First-principles data

According to r2SCAN+D4, a neutral Al-on-Ag antisite (Al<sub>Ag</sub>) (site 4 of 4) in Ag<sub>2</sub>Al [Cm] (36-atom cell, Al-rich) has a formation energy E<sub>f</sub> of 0.05 eV. At the rVV10 level, a neutral S-on-Hf antisite (S<sub>Hf</sub>) in Hf<sub>2</sub>Zr<sub>2</sub>NbS<sub>10</sub> [P-3m1] (45-atom cell) shows an electronic density of states near the Fermi level (within about 0.4 eV) of 0.221 states/eV per atom. At the HSE06 level, the (110) surface of In<sub>3</sub>Se<sub>2</sub>S<sub>2</sub> [C2/m] (7.4 Å film) shows a calculated bandgap of 0.00 eV. At the HSE06 level, the (11-20) surface of La2CuZnSi2 [P-6m2] (6.2 Å film) shows an electronic density of states near the Fermi level (within about 0.2 eV) of 0.458 states/eV per atom. According to PBEsol, the (101) surface of Lu2Au2Sn [P42/mnm] (10.5 Å film) (remark: doubtful: this method may have relaxed the cell to another structure than the given one) has an E<sub>surf</sub> of 1.20 J m-2. At the r2SCAN level, LiSb<sub>3</sub>O<sub>4</sub>Cl<sub>2</sub> [Amm2] shows an enthalpy of formation of -1.49 eV/atom. According to HSE06, the (11-20) surface of Ba<sub>2</sub>AgSi [R3m] (9.1 Å film) (remark: doubtful: it includes the strain energy of another functional's geometry) has an E<sub>surf</sub> of 0.52 J m-2. At the vdW-DF3-opt1 level, a neutral Si-site vacancy (v<sub>Si</sub>) (next to 4 Si, 2 Ti and 2 V) in ZrTi<sub>2</sub>VSi<sub>8</sub> [Amm2] (36-atom cell, from the pure elements) (remark: doubtful: it includes the strain energy of another functional's geometry) shows a formation energy E<sub>f</sub> of 0.70 eV. According to BEEF-vdW, a neutral Al-on-Y antisite (Al<sub>Y</sub>) (next to 6 B, 12 Ni and 2 Y) in YNi<sub>3</sub>AlB [P6/mmm] (36-atom cell) has an electronic density of states near the Fermi level (within about 0.4 eV) of 0.585 states/eV per atom. According to MACE-MPA-0 (machine-learned potential), BaCuAgO<sub>2</sub> [C2/c] has a mean atomic volume of 18.3 Å3/atom. According to HSE06, the (100) surface of AcZn<sub>2</sub>VN<sub>4</sub> [I-42m] (8.0 Å film) has an IP of 5.62 eV. According to DD-PBE0, Ca3HfTi2Ir3Ga3 [Imm2] has a calculated bandgap of 0.96 eV. At the r2SCAN level, ScNi2Ge3 [I4/mmm] shows a mean atomic volume of 15.5 Å3/atom. At the HSE06 level, the (101) surface of Zr<sub>3</sub>PdZn<sub>2</sub> [P4/mmm] (12.5 Å film) (remark: doubtful: it includes the strain energy of another functional's geometry) shows an E<sub>surf</sub> of 1.75 J m-2. At the PBEsol level, K<sub>3</sub>WS<sub>4</sub> [I-43m] shows a lowest zone-centre optic mode frequency (negative when imaginary) of 61.29 cm-1. According to r2SCAN, the (001) surface of YP<sub>5</sub> [P2<sub>1</sub>/m] (15.5 Å film) has a nearest-neighbor distance averaged over all atoms of 2.286 Å, a slab thickness between the outermost nuclei of 13.85 Å and a closest atom–atom distance of 2.135 Å.